Calculated properties

Within optB88-vdW//rev-vdW-DF2, SiBr2_ads → SiBr_ads + Br_ads on silicon-terminated Mo3Si(110) (remark: the same calculation in rev-vdW-DF2 missed its lab check) is found to have an Ea from the adsorbed reactant of 0.26 eV and a TS energy vs. gas-phase reactant of -2.21 eV.
the reaction Ru(C2H5)Cp(CO)2* → Ru(cyclo[CCHCHCHCH])(C2H5)(CO)2* + H* on Ru(0001) precovered with 5.0 C2H5 per nm² (1.59 nm² of surface per periodic cell) was studied in rev-vdW-DF2 (remark: this method missed its lab check on clean surfaces' barriers; the layer rearranges into a higher form than its reference, and a lower one may exist; the search may have missed a lower arrangement of the layer), where its Ea from the adsorbed reactant equals 0.47 eV and its TS energy vs. gas-phase reactant equals -0.67 eV.
Within optB88-vdW//rev-vdW-DF2, SiCl2OCH(CH3)2_ad → SiClOCH(CH3)2_ad + Cl_ad on TiSi2(021) (C49 phase, Si termination, axes b > c > a) (remark: the same calculation in rev-vdW-DF2 missed its lab check; the barrier may be too low, as DFT didn't follow the whole path) is found to have an Ea from the adsorbed reactant of 0.44 eV.
the reaction SiH4* → SiH3* + H* on Si-terminated tetragonal MoSi2(112) precovered with 14.5 F per nm² (1.24 nm² cell) was studied in rev-vdW-DF2 (remark: this method missed its lab check on clean surfaces' barriers; the surface itself rearranges; the layer has a lower arrangement that the search missed; the barrier may be too high, as the path starts above the reactants' lowest state; the saddle has no imaginary mode on a rigid slab; the layer rearranges into a higher form than its reference, and a lower one may exist; may include a further rebuilding of the surface), where its Ea from the adsorbed reactant equals 1.18 eV.
the ligand detachment step from IrO(hfac)* to IrO* + hfac* at the Ir(111) surface (hfac: hexafluoroacetylacetonate) was studied in rev-vdW-DF2 (remark: this method missed its lab check), where its Ea from the adsorbed reactant equals 0.50 eV.
Within r2SCAN+rVV10//rev-vdW-DF2, the decomposition of CH2NH* into CHNH* and H* over Ni/Si-terminated NiSi(010) (lattice constants ordered b < a < c) (remark: the same calculation in rev-vdW-DF2 missed its lab check) is found to have an Ea from the adsorbed reactant of 1.09 eV and a TS energy vs. gas-phase reactant of -1.78 eV.
Within optB88-vdW//rev-vdW-DF2, the reaction Al(CH2CHCH2)(N(CH3)2)* → Al(CH2CHCH2)* + N(CH3)2* on Al/Rh-terminated RhAl(110) (remark: the same calculation in rev-vdW-DF2 missed its lab check) is found to have an Ea from the adsorbed reactant of 0.92 eV.
Within optB88-vdW//rev-vdW-DF2, the reaction CuO(dmap)* → CuO* + dmap* on Cu(111) (dmap: 1-dimethylamino-2-propoxide) (remark: the same calculation in rev-vdW-DF2 missed its lab check) is found to have an Ea from the adsorbed reactant of 0.89 eV.